Simulation summary

1. short-circuited Ni(001)/Hf₀.₅Zr₀.₅O₂(001)/Ni(001) capacitor with the film in the ferroelectric Pca2_1 phase, 10 cation planes thick, ordered alloy, fcc Ni strained to the oxide's in-plane lattice, abrupt single-domain model, P relative to fluorite (cubic), interface that P is directed toward: r²SCAN+rVV10 (remark: not checked against measurements) density of atomic contacts across the interface between film-side O and electrode-side Ni 9.5 per nm², shortest O(film)–Ni(electrode) distance 1.97 Å, average O(film)–Ni(electrode) contact distance 2.02 Å, density of atomic contacts across the interface between film-side Hf and electrode-side Ni 13.3 per nm², shortest Hf(film)–Ni(electrode) distance 2.55 Å, average Hf(film)–Ni(electrode) contact distance 2.86 Å